DFT results

single Au adatom at a close-packed step on vicinal Ta(110) by GGA-PBEsol (remark: the same calculation in r2SCAN+rVV10 missed its lab check on barriers; a lower route may have been missed) -> interlayer hopping barrier Ea, upper step edge → lower terrace 0.439 eV